Within optB88-vdW on rev-vdW-DF2 geometries, an ordered monolayer of the thiol C11H25NS (R-SH → RS* + H*, R = 11-aminoundecyl, H* on a surface anion) on pristine (110) surface of rutile TiO2 (areal density 3.49 nm⁻², 2-molecule supercell) (remark: this kind of calculation missed its lab check; sensitive to the slab's thickness; such changes were mostly too negative; protons moved, so the layer isn't quite the equation's product) is found to have a ΔΦ (vacuum level shift, no band bending) of -1.33 eV.

Within HSE06 (partly with r2SCAN force constants) + T-matrix and Boltzmann transport, the point defect F_i in ZnInGaO4 (R3m, #160) (ordered model, q = -1, n_def = 1×10²⁰ cm⁻³, T = 300 K, BTE-RTA without phonon-carrier scattering) (remark: the same calculation in r2SCAN missed its lab check on dopants that give free carriers; the defect's scattering is probably a little low; the real, disordered material conducts heat much less well) is found to have a MFP at the 50% point of the phonon thermal conductivity accumulation function of 200 nm.

the dissociation of adsorbed CH3CH2I into adsorbed CH3CHI and H on C6H6-precovered Mo(110) (1.7 C6H6 per nm²) (A = 1.75 nm²) was studied in harmonic transition-state theory on RPBE//rev-vdW-DF2 (remark: only an estimate, as no saddle converged; may be too fast, as any rise to the separated fragments isn't counted; a reactant or product has no intact minimum; further bonds break past the saddle), where its log10 of the rate constant of the forward reaction in s⁻¹ at 200 °C equals 5.1, its log10 of the rate constant of the forward reaction in s⁻¹ at 300 °C equals 6.2 and its log10 of the rate constant of the forward reaction in s⁻¹ at 400 °C equals 7.0.

Within r2SCAN+rVV10//rev-vdW-DF2, solid Os(C6H8)(C6H6) (C6H8 has SMILES C1=CCCC=C1) (molecular crystal, space group P212121, 4 formula units per primitive cell, hypothetical crystal structure derived from that of the Ru analogue) (remark: the same calculation in rev-vdW-DF2 missed its lab check on differences between like compounds) is found to have a latent heat of sublimation at 298 K of 102.9 kJ/mol.